Calculated properties

triclinic NpI<sub>2</sub>Cl<sub>5</sub> [P-1, No. 2] was studied in r2SCAN+rVV10, where its average volume of neptunium atoms by Bader partitioning equals 18.4 Å^3, its average volume of iodine atoms by Bader partitioning equals 39.8 Å^3 and its average volume of chlorine atoms by Bader partitioning equals 32.2 Å^3.
Within r2SCAN meta-GGA, Zr3Ni4Bi2Sb2 [I-42m] is found to have an average volume of zirconium atoms by Bader partitioning of 15.0 Å^3, an average volume of nickel atoms by Bader partitioning of 16.7 Å^3, an average volume of bismuth atoms by Bader partitioning of 28.6 Å^3 and an average volume of antimony atoms by Bader partitioning of 29.5 Å^3.
triclinic Ag<sub>13</sub>Ga<sub>2</sub> [P-1, No. 2] was studied in r2SCAN meta-GGA, where its average volume of silver atoms by Bader partitioning equals 17.3 Å^3 and its average volume of gallium atoms by Bader partitioning equals 15.6 Å^3.
triclinic Sc(NH<sub>3</sub>)Br<sub>3</sub> [P-1, No. 2] was studied in r2SCAN+rVV10, where its average volume of scandium atoms by Bader partitioning equals 10.1 Å^3, its average volume of nitrogen atoms by Bader partitioning equals 16.9 Å^3, its average volume of hydrogen atoms by Bader partitioning equals 3.9 Å^3 and its average volume of bromine atoms by Bader partitioning equals 38.0 Å^3.
monoclinic ordered Sn<sub>0.5</sub>Ge<sub>0.5</sub>F<sub>3</sub> [C2/m, No. 12] was studied in r2SCAN meta-GGA, where its average volume of tin atoms by Bader partitioning equals 19.1 Å^3, its average volume of germanium atoms by Bader partitioning equals 5.4 Å^3 and its average volume of fluorine atoms by Bader partitioning equals 13.5 Å^3.
orthorhombic Y<sub>12</sub>Co<sub>5</sub>Sn [Immm, No. 71] was studied in r2SCAN meta-GGA, where its average volume of yttrium atoms by Bader partitioning equals 20.4 Å^3, its average volume of cobalt atoms by Bader partitioning equals 28.3 Å^3 and its average volume of tin atoms by Bader partitioning equals 47.3 Å^3.
Within r2SCAN+rVV10, tetragonal K<sub>8</sub>CaPo<sub>6</sub> [I-42m, No. 121] is found to have an average volume of potassium atoms by Bader partitioning of 23.4 Å^3, an average volume of calcium atoms by Bader partitioning of 18.5 Å^3 and an average volume of polonium atoms by Bader partitioning of 63.9 Å^3.
tetragonal SrMg<sub>2</sub>Zn [P4/nmm, No. 129] was studied in r2SCAN meta-GGA, where its average volume of strontium atoms by Bader partitioning equals 22.1 Å^3, its average volume of magnesium atoms by Bader partitioning equals 21.0 Å^3 and its average volume of zinc atoms by Bader partitioning equals 43.8 Å^3.